Computed values

| Compound | Space group | Theory | Result |
|---|---|---|---|
| AlTeI | P63mc | DD-r2SCANH with spin-orbit coupling | lowest direct band-to-band transition energy minus band gap in DD-r2SCANH 0.37 eV |
| Li5Ti3Ge2O5(BO3)5 | P21/m | r2SCAN | volume per atom 9 A^3/atom |
| Ti3VSn2N2 | P3m1 | PBEsol | ρ(300 K) 21 μΩ·cm |
| BiSbSe2I2 | P21/m | r2SCAN+rVV10 | frequency of the lowest Γ-point optical mode 23 cm-1; maximum zone-center phonon frequency with LO-TO splitting 219 cm-1; mean polar phonon frequency 36 cm-1 |